Calculated properties

1. B2 RuTi (Pm-3m): DFT (PBE) lattice parameter along the a axis 3.080 angstrom, mass per unit volume 8.467 g/cc, mean nearest-neighbour distance 2.667 angstrom, minimum interatomic distance 2.667 angstrom [experiment: a = 3.067 Å (B2)]